Computed values

LiRaFeF6 (space group P312), neutral Cu interstitial, 27-atom cell, from the pure elements by mBEEF (remark: doubtful: it includes the strain energy of another functional's geometry) → defect formation energy 2.03 eV
Zn6SeTe5 (space group Cm, no. 8), Se_Te[0] defect (site 4 of 5), 36-atom cell, from the pure elements by r²SCAN → defect formation energy -0.43 eV
Sr2Pt3AgSn4 (space group P-4m2, no. 115), Ag_Pt[0] defect (4-fold site), 30-atom cell, from the pure elements by r²SCAN → defect formation energy 0.92 eV
Li2SnF6 (lithium hexafluorostannate) (space group P42/mnm, no. 136), V_F[0] defect (site 1 of 2), 36-atom cell, from the pure elements by SevenNet-l3i5 (machine-learned potential) → defect formation energy 4.22 eV
PtPdAg14 (space group Amm2, no. 38), Pt_Ag[0] defect (site 2 of 7), 32-atom cell, from the pure elements by r²SCAN → defect formation energy -0.18 eV
FeIr4ZnGa2 (space group P4/mmm, no. 123), Ir_Ga[0] defect (site 1 of 2), 32-atom cell, from the pure elements by SevenNet-l3i5 (machine-learned potential) (remark: doubtful: it relaxed to a cell whose proportions differ from the given one's by over 8%) → defect formation energy 0.38 eV
Hf2GaC (space group R3m), neutral Hf vacancy (site 2 of 2), 28-atom cell, from the pure elements by DFT-LDA (remark: doubtful: it includes the strain energy of another functional's geometry) → defect formation energy 5.48 eV
V2MoAu (space group P4/mmm), neutral V-on-Au antisite, 32-atom cell, from the pure elements by HSE (remark: doubtful: it includes the strain energy of another functional's geometry) → defect formation energy -0.21 eV
CuInSn2 (space group P4/mmm), neutral In vacancy, 32-atom cell, from the pure elements by MACE-MPA-0 (machine-learned potential) → defect formation energy 0.24 eV
Ag2SbAlS4 (space group P1), neutral Sb vacancy, 32-atom cell, from the pure elements by GGA-PBEsol → defect formation energy 2.24 eV
Hf6BGe2 (space group P31m), neutral Hf vacancy (11-fold site), 27-atom cell, from the pure elements by DFT-LDA (remark: doubtful: it includes the strain energy of another functional's geometry) → defect formation energy 3.94 eV
InGaAl4P6 (space group P3m1), neutral Al-on-In antisite, 48-atom cell, from the pure elements by BEEF-vdW (remark: doubtful: it includes the strain energy of another functional's geometry) → defect formation energy -1.27 eV